Simulation summary

r2SCAN meta-GGA run on CoSi2 [Fm-3m], free-standing 1.84 nm thick (111) film, 18 atomic layers, both faces Si-terminated and cut 0.77 Å above the next Co layer, with 8.2 H atoms/nm² adsorbed in an ordered layer on the top face, 300 K, current along [10-1] (remark: not checked against measurements) finished: ballistic conductance divided by width (G_b/W) = 16.4 G₀/nm, area-normalized ballistic conductance = 0.690 ×10¹⁵ S/m², (G_bal/A)/(G_bal/A)_bulk = 0.863, bulk-normalized conductivity (CRTA, same τ as bulk) = 0.675, ballistic conductance normalized to the clean-film value in the same crystallographic direction = 0.843
RPBE on rescaled r2SCAN geometries run on orthorhombic nickel monosilicide [Pnma], free-standing 0.83 nm thick (010) film, 5 atomic layers, 300 K, current along [001] (remark: not checked against measurements) finished: ballistic conductance divided by width (G_b/W) = 4.32 G₀/nm, area-normalized ballistic conductance = 0.395 ×10¹⁵ S/m², (G_bal/A)/(G_bal/A)_bulk = 0.807, bulk-normalized conductivity (CRTA, same τ as bulk) = 0.410
PBEsol + non-self-consistent spin-orbit coupling on rescaled r2SCAN geometries run on cubic AlMo3 [Pm-3n], free-standing 0.93 nm thick (100) film, 7 atomic layers, both faces Al/Mo-terminated, 300 K, current along the less conductive in-plane <100> axis (remark: not checked against measurements) finished: ballistic conductance divided by width (G_b/W) = 7.35 G₀/nm, area-normalized ballistic conductance = 0.617 ×10¹⁵ S/m², (G_bal/A)/(G_bal/A)_bulk = 1.11, bulk-normalized conductivity (CRTA, same τ as bulk) = 0.836
PBEsol on rescaled r2SCAN geometries run on hexagonal elemental ruthenium [P6_3/mmc], free-standing 1.17 nm thick (10-10) film, 10 atomic layers, both faces Ru-terminated and cut 0.78 Å above the next layer, 300 K, current along [1-210] (remark: not checked against measurements; functionals differ widely on its moments) finished: ballistic conductance divided by width (G_b/W) = 21.1 G₀/nm, area-normalized ballistic conductance = 1.40 ×10¹⁵ S/m², (G_bal/A)/(G_bal/A)_bulk = 0.952, bulk-normalized conductivity (CRTA, same τ as bulk) = 0.654, percentage of ballistic conductance carried by majority-spin electrons = 50 %
PBEsol on rescaled r2SCAN geometries run on cubic elemental rhodium [Fm-3m], free-standing 0.67 nm thick (110) film, 5 atomic layers, with 9.8 O atoms/nm² adsorbed in an ordered layer on the top face, 300 K, current along [1-10] (remark: not checked against measurements; functionals differ widely on its moments) finished: ballistic conductance per unit width for a Fermi level shift of -0.2 eV = 13.4 G₀/nm, ballistic conductance per unit width for a Fermi level shift of -0.1 eV = 12.8 G₀/nm, ballistic conductance per unit width for a Fermi level shift of +0.1 eV = 11.0 G₀/nm, ballistic conductance per unit width for a Fermi level shift of +0.2 eV = 10.4 G₀/nm
r2SCAN meta-GGA run on cubic aluminium [Fm-3m], free-standing 0.69 nm thick (111) film, 3 atomic layers, with 7.3 O atoms/nm² adsorbed in an ordered layer on the top face, 300 K, current along [10-1] (remark: not checked against measurements) finished: ballistic conductance divided by width (G_b/W) = 5.85 G₀/nm, area-normalized ballistic conductance = 0.656 ×10¹⁵ S/m², (G_bal/A)/(G_bal/A)_bulk = 0.478, bulk-normalized conductivity (CRTA, same τ as bulk) = 0.262, ballistic conductance normalized to the clean-film value in the same crystallographic direction = 0.549
PBEsol on rescaled r2SCAN geometries run on tetragonal niobium monoarsenide [I4_1md], free-standing 1.18 nm thick (001) film, 8 atomic layers, unlike faces with the top one Nb-terminated, with 8.3 F atoms/nm² adsorbed in an ordered layer on the top face, 300 K, current along the more conductive in-plane <100> axis (remark: not checked against measurements) finished: ballistic conductance per unit width for a Fermi level shift of -0.2 eV = 8.83 G₀/nm, ballistic conductance per unit width for a Fermi level shift of -0.1 eV = 8.75 G₀/nm, ballistic conductance per unit width for a Fermi level shift of +0.1 eV = 5.71 G₀/nm, ballistic conductance per unit width for a Fermi level shift of +0.2 eV = 3.71 G₀/nm
PBEsol on rescaled r2SCAN geometries run on cubic scandium trialuminide [Pm-3m], free-standing 0.61 nm thick (100) film, 3 atomic layers, both faces Al-terminated, with 6 N atoms/nm² adsorbed in an ordered layer on the top face, 300 K, current along [011] (remark: not checked against measurements) finished: ballistic conductance divided by width (G_b/W) = 2.67 G₀/nm, area-normalized ballistic conductance = 0.339 ×10¹⁵ S/m², (G_bal/A)/(G_bal/A)_bulk = 0.588, bulk-normalized conductivity (CRTA, same τ as bulk) = 0.360, ballistic conductance normalized to the clean-film value in the same crystallographic direction = 0.480
r2SCAN on rescaled PBEsol geometries run on hexagonal cobalt metal [P6_3/mmc], free-standing 0.64 nm thick (10-10) film, 6 atomic layers, both faces Co-terminated and cut 0.71 Å above the next layer, 300 K, current along [1-210] (remark: not checked against measurements) finished: ballistic conductance divided by width (G_b/W) = 10.7 G₀/nm, area-normalized ballistic conductance = 1.28 ×10¹⁵ S/m², (G_bal/A)/(G_bal/A)_bulk = 1.21, bulk-normalized conductivity (CRTA, same τ as bulk) = 1.20, percentage of ballistic conductance carried by majority-spin electrons = 47 %
PBEsol + non-self-consistent spin-orbit coupling on rescaled r2SCAN geometries run on tetragonal tungsten silicide [I4/mmm], free-standing 2.97 nm thick (101) film, 30 atomic layers, both faces Si-terminated and cut 0.99 Å above the next W layer, 300 K, current along [1-1-1] (remark: not checked against measurements) finished: ballistic conductance per unit width for a Fermi level shift of -0.2 eV = 10.0 G₀/nm, ballistic conductance per unit width for a Fermi level shift of -0.1 eV = 9.42 G₀/nm, ballistic conductance per unit width for a Fermi level shift of +0.1 eV = 8.12 G₀/nm, ballistic conductance per unit width for a Fermi level shift of +0.2 eV = 6.87 G₀/nm
PBEsol on rescaled r2SCAN geometries run on WC [P-6m2], free-standing 1.85 nm thick (0001) film, 13 atomic layers, both faces W-terminated, 300 K, current along [1-100] (remark: not checked against measurements) finished: ballistic conductance divided by width (G_b/W) = 8.83 G₀/nm, area-normalized ballistic conductance = 0.372 ×10¹⁵ S/m², (G_bal/A)/(G_bal/A)_bulk = 1.23, bulk-normalized conductivity (CRTA, same τ as bulk) = 1.25
RPBE on rescaled r2SCAN geometries run on cubic ruthenium monoaluminide [Pm-3m], free-standing 0.75 nm thick (100) film, 5 atomic layers, both faces Al-terminated, 300 K, current along [011] (remark: not checked against measurements) finished: ballistic conductance divided by width (G_b/W) = 4.51 G₀/nm, area-normalized ballistic conductance = 0.463 ×10¹⁵ S/m², (G_bal/A)/(G_bal/A)_bulk = 0.349, bulk-normalized conductivity (CRTA, same τ as bulk) = 0.451
PBEsol on rescaled r2SCAN geometries run on TiSi2 [Fddd], free-standing 0.64 nm thick (001) film, with a the shortest axis and c the longest, 3 atomic layers, 300 K, current along [100] (remark: not checked against measurements) finished: ballistic conductance divided by width (G_b/W) = 5.11 G₀/nm, area-normalized ballistic conductance = 0.622 ×10¹⁵ S/m², (G_bal/A)/(G_bal/A)_bulk = 0.925, bulk-normalized conductivity (CRTA, same τ as bulk) = 0.483
RPBE on rescaled r2SCAN geometries run on cubic rhodium aluminide [Pm-3m], free-standing 1.47 nm thick (110) film, 7 atomic layers, 300 K, current along [1-10] (remark: not checked against measurements) finished: ballistic conductance per unit width for a Fermi level shift of -0.2 eV = 7.04 G₀/nm, ballistic conductance per unit width for a Fermi level shift of -0.1 eV = 6.89 G₀/nm, ballistic conductance per unit width for a Fermi level shift of +0.1 eV = 7.21 G₀/nm, ballistic conductance per unit width for a Fermi level shift of +0.2 eV = 8.71 G₀/nm
RPBE on rescaled r2SCAN geometries run on Mo [Im-3m], free-standing 3 nm thick (111) film, 33 atomic layers, 300 K, current along [10-1] (remark: not checked against measurements) finished: ballistic conductance per unit width for a Fermi level shift of -0.2 eV = 21.5 G₀/nm, ballistic conductance per unit width for a Fermi level shift of -0.1 eV = 19.5 G₀/nm, ballistic conductance per unit width for a Fermi level shift of +0.1 eV = 19.1 G₀/nm, ballistic conductance per unit width for a Fermi level shift of +0.2 eV = 21.4 G₀/nm
RPBE on rescaled r2SCAN geometries run on orthorhombic titanium monosilicide [Pnma], free-standing 1.09 nm thick (010) film, 6 atomic layers, 300 K, current along [100] (remark: not checked against measurements) finished: ballistic conductance divided by width (G_b/W) = 3.45 G₀/nm, area-normalized ballistic conductance = 0.243 ×10¹⁵ S/m², (G_bal/A)/(G_bal/A)_bulk = 1.00, bulk-normalized conductivity (CRTA, same τ as bulk) = 0.471
r2SCAN meta-GGA run on cubic columbium [Im-3m], free-standing 3.05 nm thick (110) film, 13 atomic layers, 300 K, current along [001] (remark: not checked against measurements) finished: ballistic conductance per unit width for a Fermi level shift of -0.2 eV = 73.2 G₀/nm, ballistic conductance per unit width for a Fermi level shift of -0.1 eV = 71.8 G₀/nm, ballistic conductance per unit width for a Fermi level shift of +0.1 eV = 63.3 G₀/nm, ballistic conductance per unit width for a Fermi level shift of +0.2 eV = 59.1 G₀/nm
r2SCAN meta-GGA run on hexagonal tantalum(III) nitride [P-6m2], free-standing 0.43 nm thick (0001) film, 3 atomic layers, both faces Ta-terminated, 300 K, current along [1-100] (remark: not checked against measurements; magnetic here, unlike the bulk, perhaps spuriously; functionals differ widely on its moments) finished: ballistic conductance per unit width for a Fermi level shift of -0.2 eV = 8.56 G₀/nm, ballistic conductance per unit width for a Fermi level shift of -0.1 eV = 7.37 G₀/nm, ballistic conductance per unit width for a Fermi level shift of +0.1 eV = 5.98 G₀/nm, ballistic conductance per unit width for a Fermi level shift of +0.2 eV = 5.00 G₀/nm
r2SCAN meta-GGA run on tetragonal copper dialuminide [I4/mcm], free-standing 0.99 nm thick (110) film, 9 atomic layers, both faces Al-terminated and cut 1.35 Å above the next Al layer, with 4.9 F atoms/nm² adsorbed in an ordered layer on the top face, 300 K, current along [1-1-1] (remark: not checked against measurements) finished: ballistic conductance divided by width (G_b/W) = 7.57 G₀/nm, area-normalized ballistic conductance = 0.593 ×10¹⁵ S/m², (G_bal/A)/(G_bal/A)_bulk = 0.621, bulk-normalized conductivity (CRTA, same τ as bulk) = 0.415, ballistic conductance normalized to the clean-film value in the same crystallographic direction = 0.634
r2SCAN meta-GGA run on cubic gold [Fm-3m], free-standing 4.05 nm thick (111) film, 17 atomic layers, 300 K, current along [10-1] (remark: not checked against measurements) finished: ballistic conductance per unit width for a Fermi level shift of -0.2 eV = 45.6 G₀/nm, ballistic conductance per unit width for a Fermi level shift of -0.1 eV = 46.0 G₀/nm, ballistic conductance per unit width for a Fermi level shift of +0.1 eV = 47.1 G₀/nm, ballistic conductance per unit width for a Fermi level shift of +0.2 eV = 47.4 G₀/nm
RPBE on rescaled r2SCAN geometries run on cubic elemental tantalum [Im-3m], free-standing 2.34 nm thick (110) film, 10 atomic layers, 300 K, current along [001] (remark: not checked against measurements) finished: ballistic conductance divided by width (G_b/W) = 49.5 G₀/nm, area-normalized ballistic conductance = 1.62 ×10¹⁵ S/m², (G_bal/A)/(G_bal/A)_bulk = 0.932, bulk-normalized conductivity (CRTA, same τ as bulk) = 0.839
r2SCAN meta-GGA run on orthorhombic Ru2Si [Pnma], free-standing 0.99 nm thick (001) film, 16 atomic layers, both faces Si-terminated and cut 0.24 Å above the next Ru layer, 300 K, current along [010] (remark: not checked against measurements) finished: ballistic conductance divided by width (G_b/W) = 8.75 G₀/nm, area-normalized ballistic conductance = 0.687 ×10¹⁵ S/m², (G_bal/A)/(G_bal/A)_bulk = 0.912, bulk-normalized conductivity (CRTA, same τ as bulk) = 0.845
PBEsol on rescaled r2SCAN geometries run on RhSi [Pnma], free-standing 0.64 nm thick (001) film, 8 atomic layers, both faces Si-terminated and cut 0.93 Å above the next Rh layer, 300 K, current along [010] (remark: not checked against measurements) finished: ballistic conductance per unit width for a Fermi level shift of -0.2 eV = 6.32 G₀/nm, ballistic conductance per unit width for a Fermi level shift of -0.1 eV = 6.03 G₀/nm, ballistic conductance per unit width for a Fermi level shift of +0.1 eV = 3.99 G₀/nm, ballistic conductance per unit width for a Fermi level shift of +0.2 eV = 5.52 G₀/nm
PBEsol + non-self-consistent spin-orbit coupling run on Pt [Fm-3m], free-standing 3.05 nm thick (110) film, 22 atomic layers, 300 K, current along [1-10] (remark: not checked against measurements) finished: ballistic conductance per unit width for a Fermi level shift of -0.2 eV = 56.7 G₀/nm, ballistic conductance per unit width for a Fermi level shift of -0.1 eV = 57.4 G₀/nm, ballistic conductance per unit width for a Fermi level shift of +0.1 eV = 49.4 G₀/nm, ballistic conductance per unit width for a Fermi level shift of +0.2 eV = 46.3 G₀/nm
PBEsol on rescaled r2SCAN geometries run on orthorhombic platinum monosilicide [Pnma], free-standing 0.18 nm thick (010) film, 1 atomic layer, 300 K, current along [100] (remark: not checked against measurements; as cut, the layer is separate chains rather than a bonded sheet; partly reconstructed from the ideal cut; very sensitive to the Fermi level) finished: ballistic conductance per unit width for a Fermi level shift of -0.2 eV = 1.70 G₀/nm, ballistic conductance per unit width for a Fermi level shift of -0.1 eV = 1.35 G₀/nm, ballistic conductance per unit width for a Fermi level shift of +0.1 eV = 0.672 G₀/nm, ballistic conductance per unit width for a Fermi level shift of +0.2 eV = 0.853 G₀/nm
PBEsol + non-self-consistent spin-orbit coupling on rescaled r2SCAN geometries run on cubic iridium [Fm-3m], free-standing 0.67 nm thick (111) film, 3 atomic layers, with 7.8 Cl atoms/nm² adsorbed in an ordered layer on the top face, 300 K, current along [10-1] (remark: not checked against measurements; the adsorbed atoms are so close that they probably repel and overlap) finished: ballistic conductance per unit width for a Fermi level shift of -0.2 eV = 12.6 G₀/nm, ballistic conductance per unit width for a Fermi level shift of -0.1 eV = 12.5 G₀/nm, ballistic conductance per unit width for a Fermi level shift of +0.1 eV = 12.4 G₀/nm, ballistic conductance per unit width for a Fermi level shift of +0.2 eV = 12.0 G₀/nm
RPBE on rescaled r2SCAN geometries run on tetragonal titanium monoaluminide [P4/mmm], free-standing 0.61 nm thick (001) film, indices of the four-atom cell, 3 atomic layers, both faces Al-terminated, 300 K, current along [100] (remark: not checked against measurements) finished: ballistic conductance per unit width for a Fermi level shift of -0.2 eV = 4.66 G₀/nm, ballistic conductance per unit width for a Fermi level shift of -0.1 eV = 3.62 G₀/nm, ballistic conductance per unit width for a Fermi level shift of +0.1 eV = 2.83 G₀/nm, ballistic conductance per unit width for a Fermi level shift of +0.2 eV = 3.90 G₀/nm
RPBE on rescaled r2SCAN geometries run on NiSi2 [Fm-3m], free-standing 0.93 nm thick (111) film, 9 atomic layers, both faces Si-terminated and cut 0.78 Å above the next Ni layer, 300 K, current along [1-21] (remark: not checked against measurements) finished: ballistic conductance divided by width (G_b/W) = 7.38 G₀/nm, area-normalized ballistic conductance = 0.603 ×10¹⁵ S/m², (G_bal/A)/(G_bal/A)_bulk = 0.972, bulk-normalized conductivity (CRTA, same τ as bulk) = 0.907
RPBE on rescaled r2SCAN geometries run on Mo2N [I41/amd], free-standing 0.37 nm thick (101) film, 6 atomic layers, both faces Mo-terminated and cut 0.94 Å above the next Mo/N layer, 300 K, current along [010] (remark: not checked against measurements) finished: ballistic conductance divided by width (G_b/W) = 3.11 G₀/nm, area-normalized ballistic conductance = 0.639 ×10¹⁵ S/m², (G_bal/A)/(G_bal/A)_bulk = 0.692, bulk-normalized conductivity (CRTA, same τ as bulk) = 0.474, percentage of ballistic conductance carried by majority-spin electrons = 38 %
RPBE on rescaled PBEsol geometries run on cubic cobalt monoaluminide [Pm-3m], free-standing 3.02 nm thick (111) film, 37 atomic layers, both faces Al-terminated, 300 K, current along [1-21] (remark: not checked against measurements) finished: ballistic conductance divided by width (G_b/W) = 15.8 G₀/nm, area-normalized ballistic conductance = 0.399 ×10¹⁵ S/m², (G_bal/A)/(G_bal/A)_bulk = 0.929, bulk-normalized conductivity (CRTA, same τ as bulk) = 0.703
PBEsol on rescaled r2SCAN geometries run on tetragonal niobium monophosphide [I4_1md], free-standing 0.5 nm thick (100) film, 3 atomic layers, 300 K, current along [010] (remark: not checked against measurements; functionals differ widely on its moments) finished: ballistic conductance per unit width for a Fermi level shift of -0.2 eV = 3.25 G₀/nm, ballistic conductance per unit width for a Fermi level shift of -0.1 eV = 2.59 G₀/nm, ballistic conductance per unit width for a Fermi level shift of +0.1 eV = 4.18 G₀/nm, ballistic conductance per unit width for a Fermi level shift of +0.2 eV = 3.94 G₀/nm
PBEsol on rescaled r2SCAN geometries run on cubic AlIr [Pm-3m], free-standing 0.42 nm thick (110) film, 2 atomic layers, 300 K, current along [1-10] (remark: not checked against measurements) finished: ballistic conductance divided by width (G_b/W) = 7.49 G₀/nm, area-normalized ballistic conductance = 1.37 ×10¹⁵ S/m², (G_bal/A)/(G_bal/A)_bulk = 4.28, bulk-normalized conductivity (CRTA, same τ as bulk) = 3.19